{"formula": "beta-Ga2O3", "sg": "C2/m", "case": "Li on Ga's site next to interstitial Li, charge 0, spin 1/2, on the Ga site with 4 O at a mean 1.84 Å, about C1 symmetry, nucleus: Li with 3 O at 1.79 to 1.95 Å, 1 Li at 2.24 Å and 1 Ga at 2.49 Å, part of the defect, 3.14 Å from the atom with the most spin", "xc": "r²SCAN on HSE06 geometries", "remark": "a lower, rearranged state exists; the sign means little, as η is near 1", "C_Q(⁷Li) [MHz]": 0.33}